Simulation summary

crystal, system, functional, quadrupole coupling eQVzz/h of ⁶⁷Zn [MHz], field-gradient asymmetry η, net spin on the atom (in its Voronoi cell) [electrons], net s spin on the atom (in its PAW sphere) [electrons], net p spin on the atom (in its PAW sphere) [electrons], net d spin on the atom (in its PAW sphere) [electrons]
B4 ZnO, "C_O center, charge 0, spin 1, about C1 symmetry, nucleus: Zn with 3 O at 1.96 to 1.98 Å and 1 C at 2.05 Å, 2.05 Å from the atom with the most spin", HSE, -9.30, 0.38, 0.095, 0.013, 0.035, 0.037